crystal  space group  system  method  remark  surface energy [J/m2]
In2CS  R3m  (11-20) surface, 11.5 Å film  PBE  -  0.72
Cd$_2$NF  #166  (11$\bar{2}$0)-oriented surface, 3.5 Å thick film  PBEsol  -  0.89
TiHfN  #65  (100)-oriented surface, 7.0 Å thick film  PBEsol  -  2.29
MoTa$_6$  #12  (001)-oriented surface, 21.7 Å thick film  PBE  doubtful: it includes the strain energy of another functional's geometry  2.83
Ta2O5  Pmmn  (010) surface, 19.7 Å film  PW91  doubtful: it includes the strain energy of another functional's geometry  0.71
monoclinic NiP$_2$  -  (001)-oriented surface, 14.5 Å thick film  LAK  doubtful: it includes the strain energy of another functional's geometry  1.66
CoMo$_2$S$_4$  #12  (001)-oriented surface, 16.1 Å thick film  r²SCAN  doubtful: it includes the strain energy of another functional's geometry  2.23
Al$_2$GaPAs$_2$  #156  (11$\bar{2}$0)-oriented surface, 7.9 Å thick film  LDA  doubtful: it includes the strain energy of another functional's geometry  0.91
2H-AlP  -  (10$\bar{1}$0)-oriented surface, 13.4 Å thick film  r²SCAN+D4  -  1.03
Al$_4$Cu  #12  (001)-oriented surface, 17.8 Å thick film  r²SCAN  doubtful: it includes the strain energy of another functional's geometry  1.03
PbSnS2  Pmc21  (110) surface, 5.9 Å film  PBE  -  0.12
Al$_2$PtCo  #26  (010)-oriented surface, 20.6 Å thick film  r²SCAN  doubtful: it includes the strain energy of another functional's geometry  2.07
Ag$_2$Pd  #12  (100)-oriented surface, 8.5 Å thick film  PBEsol  -  1.54
Ni2Au  C2/m  (100) surface, 6.5 Å film  MACE-MPA-0 (machine-learned potential)  -  0.96
NbTaCN  #8  (010)-oriented surface, 7.5 Å thick film  r²SCAN  doubtful: it includes the strain energy of another functional's geometry  2.91
Fe2VN3  P3m1  (11-20) surface, 6.0 Å film  PBE  doubtful: it includes the strain energy of another functional's geometry  1.59
InSc$_3$N$_4$  #12  (010)-oriented surface, 8.0 Å thick film  PBEsol  -  2.60
L12 Pd$_3$Fe  #221  (111)-oriented surface, 4.4 Å thick film  PET-OMat-S (machine-learned potential)  -  1.42
Cu$_3$Pt  #47  (110)-oriented surface, 8.7 Å thick film  MEAM (force field)  -  1.40
ReVB$_4$  #187  (11$\bar{2}$0)-oriented surface, 7.1 Å thick film  PBEsol  -  3.66
PdFe  #166  (10$\bar{1}$0)-oriented surface, 3.9 Å thick film  MEAM (force field)  -  1.90
ZrGa2-type Al$_2$Ti  -  (010)-oriented surface, 18.2 Å thick film  PBEsol  doubtful: it includes the strain energy of another functional's geometry  1.76
Zn2CdO3  Cmc21  (100) surface, 10.2 Å film  BLYP+D3(BJ)  doubtful: it includes the strain energy of another functional's geometry  1.50
SrFCl  #194  (11$\bar{2}$0)-oriented surface, 6.2 Å thick film  SevenNet-0 (machine-learned potential)  -  0.56
Sr  Fm-3m  (001) surface, 15.0 Å film  r²SCAN+D3(BJ)  doubtful: it includes the strain energy of another functional's geometry  0.40
TiW$_2$HfO$_8$  #65  (010)-oriented surface, 10.3 Å thick film  PET-MAD-S 1.6 (machine-learned potential)  -  1.24
AlGa$_2$P$_2$Sb  #119  (100)-oriented surface, 4.1 Å thick film  PET-OMAD-S (machine-learned potential)  -  0.62
Al$_4$Sr  #139  (100)-oriented surface, 6.6 Å thick film  PBEsol  -  0.95
PdAu2  Cmcm  (001) surface, 6.2 Å film  EAM (force field)  -  1.20
Fe$_2$VTi  #123  (110)-oriented surface, 4.1 Å thick film  PBEsol  -  2.56
TiHfGe$_2$Si$_2$  #22  (110)-oriented surface, 6.5 Å thick film  PBE  doubtful: it includes the strain energy of another functional's geometry  1.56
Na$_2$HCl  #166  (11$\bar{2}$0)-oriented surface, 7.4 Å thick film  PBE  doubtful: it includes the strain energy of another functional's geometry  0.27